Calculated properties

| formula | system | theory | remark | stable charge state q at EF = EV (amorphous La2O3) [e] | stable defect charge for the Fermi level at the bottom of the conduction band of amorphous La2O3 [e] |
|---|---|---|---|---|---|
| an O vacancy near the interface of amorphous La2O3 on amorphous SiO2 | 0.5 Å into the amorphous La2O3 from interface 1, at a site bonded to 2 La + 1 Si | TASK | one site in one model; shallow levels aren't counted; a nearby site is lower; a lower state of another sort isn't counted; a lower structure may be missing | 2 | 0.00 |
| an O vacancy near the interface of amorphous La2O3 on amorphous HfO2 | 2.3 Å into the amorphous HfO2 from interface 1, at a site bonded to 3 Hf | HSE06 | one site in one model; shallow levels aren't counted; a lower structure may be missing | 2 | 0.00 |